{"compound": "Sr₂TiSnO₆", "space_group": "C2/m, #12", "method": "r²SCAN", "unit-cell parameter a [Å]": 9.726, "lattice constant b [Å]": 5.620, "lattice parameter c [Å]": 5.651, "D_calc [g/cm3]": 5.778, "average nearest-neighbor distance ⟨dNN⟩ [Å]": 2.085, "β (conventional cell) [°]": 125.4}
{"compound": "MgHfPd₂", "space_group": "Fm3̄m, #225", "method": "r²SCAN", "unit-cell parameter a [Å]": 6.467, "D_calc [g/cm3]": 10.21, "average nearest-neighbor distance ⟨dNN⟩ [Å]": 2.800}